First-principles data

crystal & symmetry & system & functional & remark & result \\
\hline
t-ZrO2 & - & Na interstitial defect & r2SCAN with HSE06 band edges + a polaron self-interaction correction & a lower state may be missing & zero-phonon energy for hole capture at a centre of charge 0 5.24 eV; lattice relaxation energy for hole capture by the 0 charge state 0.67 eV; mean energy of the phonons coupled to hole capture by a centre of charge 0 71 meV; lower bound on the Huang–Rhys factor S for hole capture in charge state 0 9.4; classical barrier ΔE_b for non-radiative hole capture in the 0 charge state 7.77 eV; full width at half maximum of the emission band at 300 K for hole capture at charge 0 0.55 eV \\
Na5Sn2 & R-3m & r2SCAN structure & r2SCAN + Boltzmann transport with a constant relaxation time & this method missed its lab check on Hall coefficients for a constant mean free path; a component's sign depends on the scattering that is assumed & low-field Hall coefficient R_0 for H ∥ a at T = 295 K 15.0 ×10⁻¹⁰ m³/C; low-field ordinary Hall coefficient R_H at 295 K for B ∥ c 3.27 ×10⁻¹⁰ m³/C; ordinary Hall effect (OHE) coefficient averaged over orientations at 295 K (weak field, negative for electrons) 11.1 ×10⁻¹⁰ m³/C \\
clean (100) surface of TiN & - & Si atom (bonded to O and 3 C) of intact adsorbed SiMe3(OEt), coverage 0.86 per nm² & r2SCAN on r2SCAN+rVV10 geometries & the hole is probably overscreened in this small cell & final-state Bader charge of Si, including the core-hole charge 2.15 e; ΔN_Bader of the adsorbate (core-hole state minus ground state, overestimates charge transfer) 0.55 \\
Mo(110)-(2×1)-O (θ = 1/2, 3-fold hollow sites) & - & O atom (in CH3O; bonded to C, and to 3 Mo of the surface) of the adsorbed product of the step MeOH → OMe* + H* (MeOH dissociates at a bond to H), coverage 0.89 per nm² & r2SCAN ΔSCF on r2SCAN+rVV10 geometries & the product may have lower forms & O 1s core-level binding energy relative to E_F (calibrated against one experimental peak) 531.94 eV \\
β-Si3N4 & P6_3/m & H interstitial defect, charge +1 & DFT-r2SCAN & - & H–Si distance (4th to 6th nearest Si atoms) 2.45 Å; k_stretch(H–Si) for the 4th–6th nearest Si 2.2 eV/Å²; d(H–N) for the 3rd–5th nearest N atoms 2.46 Å; H–N bond-stretching force constant k (3rd–5th closest N atoms) -0.2 eV/Å² \\
amorphous TiSi2O6 & - & - & DD-PBE0 on r2SCAN+rVV10 cells & a learned potential made the glass & calculated gap including Urbach-type tail states 7.10 eV \\
terminal O with a dangling bond, attached to one Si, near the interface of SiO2 on Si(111) in model 2 & - & 0.7 Å into the amorphous SiO2 from interface 2 & DFT-HSE06 & one site in one model; this method missed its lab check & Fermi-contact term A_iso for O-17, atom of highest spin density, q = 0 -17.0 MHz \\
Hf0.5Zr0.5O2:La,Si (P21/c monoclinic), La on 12.5% and Si on 6.25% of cation sites, compensating vacancies on 3.12% of O sites & - & stress-free, one quasi-random Hf13Zr13La4Si2O62 cell & DFT-r2SCAN & - & mean static k value at fixed strain 20.0; lowest principal low-frequency permittivity at constant strain, electronic plus ionic 17.8; intermediate principal static dielectric constant (strain-clamped) 19.8; ε_max^S (static, largest principal value) 22.3 \\
single Ca adatom on freestanding graphene with a six-atom vacancy where one complete ring is removed & - & - & r2SCAN+rVV10 & not checked against measurements; the atom falls into the opening, which then holds it; leaving the opening costs more & cross-layer diffusion barrier starting at the landing site 0.00 eV \\
germanium-doped R3m InGaZnO4 with a dopant concentration of 1.4×10²¹ cm⁻³ (11.1% of the indium sites) & - & crystal with Ga and Zn in separate layers, periodic array of neutral dopants, at the undoped r2SCAN lattice, no spin-orbit coupling & HSE06 on r2SCAN geometries & not checked against measurements & VBM shift upon doping, with host-core alignment 0.016 eV; retained spectral weight at the valence band maximum (VBM) 98 %; projection of the VBM state onto Ge 0.0 %; ΔE_C on doping (host-core aligned) -0.298 eV; retained spectral weight at the conduction band minimum (CBM) 97 %; fraction of the conduction band edge state on germanium 4.1 % \\
rhombohedral AlF3 & - & H interstitial defect & DFT-r2SCAN & - & r_min(H–F), charge state q = +1 1.13 Å; r_min(H–Al), charge state q = -1 1.69 Å \\
Al vacancy on Al/Sc-terminated C15 Al2Sc(110) & - & ideal cut, lowest-energy termination & DFT-PBEsol & the same calculation in r2SCAN missed its lab check on pure metals' adatoms; its lowest form is Al vacancy plus Al on Sc's site plus Sc on Al's site; this ideal face wouldn't be stable in equilibrium & migration barrier parallel to [-110] 0.71 eV; diffusion activation energy Q = E_f + E_m along [-110], stoichiometric crystal at 300 °C 1.65 eV; E_TS − E(unreconstructed defect) for migration along [-110] 0.70 eV; energy barrier to migration at right angles to [-110] 2.08 eV; E_f + E_m, diffusion ⊥ [-110], stoichiometric, 300 °C 3.02 eV; transition state energy E_TS across [-110] with the unreconstructed defect as the energy zero 2.08 eV \\